Simulation summary

Q: What does PBEsol+D3(BJ) give for In4Ga2P3SbAs2 (space group Cm) (remark: doubtful: it includes the strain energy of another functional's geometry)?
A: The energy of mixing from In4Ga2P3Sb3 and In4Ga2P3As3 in the Cm structure is 10.58 meV/atom.